Computed values

Task: estimate the RPBE//rev-vdW-DF2 result for the reaction RhCp(CO)2* → Rh(cyclo[CCHCHCHCH])(CO)2* + H* on Rh(111) precovered with 1.3 (Cp) per nm² (1.57 nm² of surface per periodic cell) (remark: the barrier may be too high, as the path starts above the reactants' lowest state).
Answer: transition-state energy relative to the gas-phase reactant -0.11 eV